crystal; space group; system; functional; remark; result
the reaction CH3CH(CH)NC(CH3)NCH(CH3)CH3* → CH3CH(CH3)NC(CH3)N* + CH3CHCH* on Al/Co-terminated CoAl(110); -; -; rev-vdW-DF2; "not checked against measurements; the program warned about an electronic state"; reaction energy (each species adsorbed separately) -0.60 eV
non-crystalline TiSi2O6; -; one H2 molecule; PBE0-D3(BJ) on r2SCAN+rVV10 geometries; "not checked against measurements; a learned potential made the glass; in some cells counted from a lower form of the glass"; barrier to diffusion (highest point of the easiest path through the glass, relative to the lowest site, median over 5 cells) 0.49 eV
P-doped silica glass (PSG, atomic P/Si = 1/8, Si32P4O74 supercell); -; reaction Si-O + HBr → Si-Br + H-O of one molecule with one Si-O bond, at one 1.63 Å bond picked for a low transition state, with the attacked Si bonded to 4 O, and the leaving O to 2 Si at an angle of 127° to the bond; transition-state theory on r2SCAN+rVV10; "not checked against measurements; the glass is a bond-switching model; may be several orders of magnitude too high; rough, as the saddle's unstable mode wasn't resolved; no tunnelling or back reaction"; "log10 of the rate constant in s⁻¹ (once the molecule is beside the bond, 25 °C) -3.1; log10 of the rate per bond in s⁻¹ (in equilibrium with the gas at 1 bar, 25 °C) -5.6"
wurtzite AlN; P63mc; Ge on Al's site, charge 0, spin 1/2, about Cs symmetry, nucleus: Al with 4 N at 1.86 to 1.90 Å, 3.17 Å from the atom with the most spin, mean of 2 alike; HSE06; "this charge is never the stable one; rough, as it's sensitive to the k-mesh; the isotropic part lacks core polarization"; "isotropic ²⁷Al hyperfine coupling a 11.6 MHz; axial ²⁷Al hyperfine coupling b (A∥ = a + 2b) 1.29 MHz"
the gas-phase silylation Cu(P(CH3)3)(acac) + SiH4 → Cu(P(CH3)3)(SiH3) + Hacac; -; Hacac: acetylacetone (enol), acac: acetylacetonate; ωB97X-D3(BJ); -; "Cu-Si distance (new bond in the first product) 2.30 Å; Cu-Si Mayer bond order (new bond in the first product) 0.96; Hirshfeld charge on the Cu in the first product 0.14 e; H-O distance (new bond in the second product) 1.01 Å; H-O Mayer bond order (new bond in the second product) 0.86"
amorphous SiO2 with 4.1 OH per 100 Å² of surface; -; "(cyclopentadienyl)tris(dimethylamido)hafnium adsorbed on a full inhibitor layer of 2,2,6,6-tetramethyl-3,5-heptanedione (enol) (bound by Hthd + OH* → C11H19O2* + H2O; 1.4 per nm²), 1.45 nm² cell"; transition-state theory on ωB97M-V//r2SCAN+rVV10; "not checked against measurements; one patch of a glass that a learned potential made; the reference layer relaxed to a lower form; the slab has a lower form; with estimated vibrations"; "Arrhenius activation energy of molecular desorption (250 °C) 0.96 eV; log10 of the rate constant of molecular desorption in s⁻¹ (150 °C) 7.7; log10 of the rate constant of molecular desorption in s⁻¹ (250 °C) 9.9; log10 of the rate constant of molecular desorption in s⁻¹ (350 °C) 11.3"
a Si vacancy near the interface of SiO2 on the polar faces of 4H-SiC; -; 5.8 Å into the 4H-SiC from interface 1, the Si face, (0001), of 4H-SiC against SiO2, at a site bonded to 4 C; TASK; "one site in one model; shallow levels aren't counted; the defect moves or rebonds away from this site"; "stable charge with the Fermi level at the VBM of 4H-SiC 2 e; stable charge with the Fermi level at the CBM of 4H-SiC -3 e"
reaction of adsorbed hfac with adsorbed CH3OH to give adsorbed Hhfac and adsorbed CH3O on Ir(111); -; Hhfac: hexafluoroacetylacetone (enol), hfac: hexafluoroacetylacetonate; r2SCAN+rVV10//rev-vdW-DF2; not checked against measurements; reaction energy (each species adsorbed separately) 0.12 eV
indium gallium zinc oxide; R3m; point defect P_O, ordered model, (3 Ga + 1 Zn)-coordinated O site, charge +1, P relaxed off the site, no free-carrier scattering, 1e20 defects/cm³; HSE06 (partly with r2SCAN force constants) + T-matrix and Boltzmann transport; "the same calculation in r2SCAN missed its lab check on dopants that give free carriers; the defect's scattering is probably a little low; the real, disordered material conducts heat much less well"; "lattice thermal conductivity at 300 K (perpendicular to c) 19.9 W/(m K); lattice thermal conductivity at 300 K (along c) 15.7 W/(m K)"
gas-phase reaction Al(CH3CH(CH3)O)(CH3)2 + SiH(OSiH3)3 → Al(Si(OSiH3)3)(CH3CH(CH3)O)(CH3) + CH4; -; "second reactant: a molecular model of a hydride; surface modeled: silica"; r2SCAN-D4//ωB97X-D3(BJ); not checked against measurements; reaction enthalpy at 298 K 4.5 kJ/mol
Si(111), with one H on each top Si atom; -; etch step (*Si)GeI3 + H(g) → *Si• + GeHI3(g) (H• breaking the last Ge-Si back bond, from the Ge side), 1.15 nm² cell; HSE06-D3(BJ)//r2SCAN+rVV10 with a ωB97M-V cluster correction; "r2SCAN+rVV10 missed its lab check on barriers; its electronic state is in doubt; semilocal DFT tends to lower or remove radicals' barriers"; "reverse barrier (from the adsorbed products) 1.27 eV; overall barrier (largest rise from any state to a later one, desorption included) 0.64 eV"
aqueous conversion of [Zr(NH2O)(OH)(H2O)5]²⁺ (distorted dodecahedral, singlet, ligand bound by 1 O on N and 1 amine N) to [Zr(NH2OH)(OH)2(H2O)4]²⁺ (pentagonal bipyramidal, singlet, ligand bound by 1 O on N, protonated at amine N); -; "balanced by liquid water; ligand, in any protonation state: hydroxylamine"; PBE0-D3(BJ)/SMD//B3LYP-D4 with no outer waters; not checked against measurements; standard Gibbs energy change at 25 °C 3.0 kJ/mol
the gas-phase ion-pair formation e⁻ + Nb(NtBu)H2 → NbH2⁻ + NtBu⁺ (rearranged) + e⁻; -; -; CCSD(T)//ωB97X-D3(BJ); "not checked against measurements; some of this molecule's thresholds have a large triples correction"; thermochemical threshold energy at 0 K 11.15 eV
YAG (YAG); -; point defect W_i, with the pure elements as reservoirs; HSE06; "a lower state may be missing; an unsure finite-size correction; a hybrid suits this metal reservoir poorly; not checked against measurements"; formation energy with Fermi level at valence band top (charge +6) -9.36 eV
the reaction C2H6* → 2 CH3* on Ru(10-15); -; -; harmonic transition-state theory on RPBE//rev-vdW-DF2; -; "log10 of the backward rate constant in s⁻¹ (300 °C, per site at unit coverages) -5.5; log10 of the reaction probability per collision from the gas (300 °C) -16.8"
amorphous indium gallium zinc oxide with an atomic ratio of In:Ga:Zn = 3:1:1; -; "O atom (bonded to 1 Ga and 2 Zn; 2.68 Å from the defect) at an O vacancy (charge +2; the missing O was bonded to 1 In and 3 Zn; nearest metals Zn at 2.2 Å, Zn at 2.6 Å, In at 2.7 Å, Zn at 2.7 Å and Zn at 3.3 Å)"; LAK on r2SCAN geometries; "such values missed their lab check; a learned potential made the glass"; quadrupole coupling C_Q of ¹⁷O -3.74 MHz